{"compound": "cubic CaO", "space_group": "Pm-3m", "method": "rigid-ion Morse (force field)", "relative energy (rocksalt phase = 0) [meV per atom]": 214.7}
{"compound": "cubic SrTe", "space_group": "F-43m", "method": "HSE06", "remark": "doubtful: it includes the strain energy of another functional's geometry", "relative energy (rocksalt phase = 0) [meV per atom]": 292.2}
{"compound": "TiN", "space_group": "P63/mmc", "system": "started as NiAs type", "method": "MEAM (force field)", "relative energy (rocksalt phase = 0) [meV per atom]": 90.58}
{"compound": "hexagonal SrO", "space_group": "P63/mmc", "method": "r2SCAN+SOC", "relative energy (rocksalt phase = 0) [meV per atom]": 86.27}